Formula & Symmetry & Theory & Remark & Highest phonon wavenumber at q = 0 (without LO–TO splitting) [cm-1] \\
\hline
hexagonal La$_{3}$CuSnS$_{7}$ & P6$_{3}$ & r2SCAN & without LO-TO splitting & 385 \\
monoclinic BaSrCa$_{2}$Te$_{4}$ & P2/m & r2SCAN+rVV10 & without LO-TO splitting & 194 \\